Calculated properties

[DFT-PBEsol] Mo4AgCuAl10 (space group Pmmm): density of states within about 0.4 eV of the Fermi level = 0.226 states/eV per atom
[r2SCAN+D3(BJ)] NbSe₂ICl (space group #2), S(Cl) center, 1/6 substitution: lattice constant a = 6.629 Å, lattice constant b = 6.771 Å, lattice constant c = 7.267 Å, mean distance from the doped site to its 2 nearest neighbours = 2.466 Å, change in volume per atom = -0.307 %
[PET-MAD-S 1.6 (machine-learned potential)] Cu₃SbTe₄ (space group #31) (remark: without LO-TO splitting): highest zone-center phonon frequency = 184 cm-1
[r2SCAN+D3(BJ)-ATM] titanium trialuminide (TiAl₃) (space group #139), Ti-site vanadium (site 1 of 2), 12.5% V-doped: density of states within about 0.4 eV of the Fermi level = 0.361 states/eV per atom
[DFT-HSE06] Al₁₂Mo (space group #204), W(Mo) center, 1/4 substitution (remark: doubtful): density of states within about 0.4 eV of the Fermi level = 0.251 states/eV per atom
[DFT-r2SCAN] GaRhFeZr (space group #216): lattice constant a = 6.153 Å
[WC] Ge2ZrTiO6 (space group R3m), Al substituting for Ge (site 2 of 2), 1 in 6 (remark: doubtful: it includes the strain energy of another functional's geometry): substitution energy = -0.80 eV
[WC] Al₂CS (space group #122) (remark: doubtful: it includes the strain energy of another functional's geometry): formation energy = -0.60 eV/atom
[DFT-HSE06] Al5P3AsSb (space group R3m), (11-20) surface, 6.0 Å film: calculated band gap = 0.62 eV
[HISS+SOC] ZnK₄Sb₂ (space group #166), (10-10) slab, film thickness 8.6 Å: electron affinity = 1.65 eV
[MS1] RuV₂ (space group #63), (001) slab, film thickness 10.5 Å (remark: doubtful: it includes the strain energy of another functional's geometry): surface energy = 3.05 J/m2
[rVV10] Zr2TaSe4STe (space group Cm): volume = 25.5 Å³/atom